Calculated properties

Task: estimate the hybrid DFT (HSE06) result for N_i point defect near the SiO₂-on-Si₃N₄ interface (distance to interface 1 = 5.9 Å, in a-Si₃N₄, CN(Si) = 3 at q = +1, CN(Si) = 3 at q = -1) (remark: one site in one model; this method missed its lab check).
Answer: (0/-1) charge transition level above the a-Si₃N₄ VBM 1.53 eV, (0/-1) charge transition level below the CBM of amorphous Si₃N₄ 2.91 eV, (0/-1) charge transition level above the a-SiO₂ VBM 3.94 eV and (0/-1) charge transition level below the CBM of amorphous SiO₂ 3.53 eV

Task: estimate the HSE06 on r2SCAN geometries result for cleavage fracture along a (100) sheet of H_i defects in gallium sesquioxide (space group C2/m) (β-gallia structure, axes ordered b < c < a, monoclinic angle 104°, H coverage 5.64 nm⁻² or 1 per 2D primitive cell, neutral cell, cleavage across a 1.83 Å interplanar gap, both faces O-terminated) (remark: not checked against measurements).
Answer: change in relaxed cleavage energy per hydrogen atom (energy of segregation from the crystal to the cleaved surface, negative means embrittlement) -0.77 eV, change in relaxed work of separation ΔW_sep/W_sep,0 relative to the pure crystal -63.3 % and energy per unit cross-sectional area to cleave into two relaxed surfaces 0.405 J m-2